Calculations on AgSbS (space group C2/m) with DFT (PBEsol) yield a bulk modulus of 40 GPa.

Calculations on B$_{2}$ClBr$_{5}$ (space group Pm) with PET-MAD-S 1.6+D3(BJ) (machine-learned potential) yield a bulk modulus of 8 GPa.

With DFT (PBEsol), we obtain for WNi2 (space group P6/mmm) a bulk modulus of 280 GPa.

Calculations on Ba$_{2}$MgP$_{2}$ (space group Cmc2$_{1}$) with PET-MAD-S 1.6+D3(BJ) (machine-learned potential) yield a bulk modulus of 41 GPa.

With MACE-MPA-0 (machine-learned potential), we obtain for Pt8PdAu3 (space group C2/m) a bulk modulus of 200 GPa.

Calculations on SrCuZnGa (space group R3m) with DFT (PBEsol) yield a bulk modulus of 54 GPa.

With DFT (PBEsol), we obtain for CrAgTe$_{4}$ (space group P2/m) (remark: not the ground state) a bulk modulus of 36 GPa.

Calculations on In2Si2Te3S3 (space group Cm) with HSE06+D3(BJ) yield a bulk modulus of 37 GPa.